Simulation summary

Mn3Fe3Sn2 (P-6m2) / PBE / average DOS within approximately ±0.2 eV of the Fermi level: 0.802 states/eV per atom / spin polarisation in the vicinity of the Fermi level: 17.53 % / maximum local spin moment: 1.952 μB
PdAu (R-3m), under biaxial strain of +0.5% in the (0001) plane / PBE (remark: doubtful) / average DOS within approximately ±0.2 eV of the Fermi level: 0.643 states/eV per atom
Fe2Co5Ni (P4/mmm) / PBEsol / average DOS within approximately ±0.2 eV of the Fermi level: 1.112 states/eV per atom / spin polarisation in the vicinity of the Fermi level: -61.44 % / maximum local spin moment: 2.349 μB
HfSi2 (Fddd) / PBEsol / average DOS within approximately ±0.2 eV of the Fermi level: 0.305 states/eV per atom
Fe3Co2Ni (P-3m1) / PW91 / average DOS within approximately ±0.2 eV of the Fermi level: 1.240 states/eV per atom / spin polarisation in the vicinity of the Fermi level: -76.30 % / maximum local spin moment: 2.795 μB
ordered Mo0.5W0.5PBr (P-6m2) / LAK / average DOS within approximately ±0.2 eV of the Fermi level: 1.008 states/eV per atom
Mg3Sb2P4 (P-43m), +1.2% biaxial strain in the (001) plane / PBE / average DOS within approximately ±0.2 eV of the Fermi level: 0.217 states/eV per atom
VNbO4 (Cmmm), at 16 GPa / PBE+U / average DOS within approximately ±0.2 eV of the Fermi level: 0.333 states/eV per atom / spin polarisation in the vicinity of the Fermi level: 71.17 % / maximum local spin moment: 1.590 μB
AuCuV2Se4 (P-6m2), at 10 GPa / PBE / average DOS within approximately ±0.2 eV of the Fermi level: 0.406 states/eV per atom
ordered PtGe0.5Si0.5 (P21/m) / PBEsol / average DOS within approximately ±0.2 eV of the Fermi level: 0.245 states/eV per atom
MnP-type PtGe (Pnma), +0.75% biaxial strain in the (001) plane / LDA / average DOS within approximately ±0.2 eV of the Fermi level: 0.244 states/eV per atom / strain energy: 1.298 meV atom⁻¹ / mean in-plane stress (negative in compression): 1.804 GPa
niobium stannide (Pm-3m) / PBE / average DOS within approximately ±0.2 eV of the Fermi level: 1.040 states/eV per atom
1T-PtSe2 (P-3m1) / PBE+D3(BJ) / average DOS within approximately ±0.2 eV of the Fermi level: 0.239 states/eV per atom / average Fermi velocity: 4.747 10⁵ m/s
WPI (P-6m2) / rev-vdW-DF2 / average DOS within approximately ±0.2 eV of the Fermi level: 0.648 states/eV per atom
Ti2Ta2NbCo5 (P4/mmm), under biaxial strain of +3% in the (110) plane / r²SCAN / average DOS within approximately ±0.2 eV of the Fermi level: 1.002 states/eV per atom
TiNiAl2 (I4/mmm), +4.5% uniaxial strain along [001] / r²SCAN / average DOS within approximately ±0.2 eV of the Fermi level: 0.475 states/eV per atom / average Fermi velocity: 3.680 10⁵ m/s / spin polarisation in the vicinity of the Fermi level: 18.25 % / maximum local spin moment: 1.130 μB